Hf2ZrMoC4 (C2/m)
functional: DFT (PBE)
formation energy: -0.7 eV per atom

α-lanthanum carbide
functional: DFT-LDA
remark: doubtful: it includes the strain energy of another functional's geometry
formation energy: -0.1 eV per atom
observed: formation enthalpy = -17 kcal/mol (298 K)